DFT results

CoNi8(01-13) in #164; DFT-r2SCAN; surface energy 2.15 J/m²
AsBePSi(1 1 0) in #24; r2SCAN+rVV10; surface energy 1.24 J/m²
Hf3CN2 in Immm, (103) surface; DFT-r2SCAN; surface energy 1.79 J/m²
Fe7Ir(4 1 1) in #229; DFT-r2SCAN; surface energy 2.65 J/m²
ordered ZnGe0.5Si0.5Sb0.125P1.875(1 -1 1) in #1; DFT-r2SCAN; surface energy 0.98 J/m²
α-strontium carbodiimide(0 1 1) in #62; DFT-r2SCAN; surface energy 0.44 J/m²
ordered CoSn0.0625Si0.9375(1 1 1) in #225; DFT-r2SCAN; surface energy 1.11 J/m²
Ag2CdS2Se2Si(1 0 0) in #5; r2SCAN+rVV10 (remark: may be polar); surface energy 1.07 J/m²
AgAl2(2 1 1) in #140; DFT-r2SCAN; surface energy 0.77 J/m²
Ca6O17P4Sr(11-23) in #166; DFT-r2SCAN (remark: may be polar); surface energy 1.03 J/m²
Nb5V2 in I4/mmm, (112) surface; DFT-PBEsol; surface energy 2.50 J/m²
GeLaSe3(1 1 0) in #14; r2SCAN+rVV10; surface energy 0.54 J/m²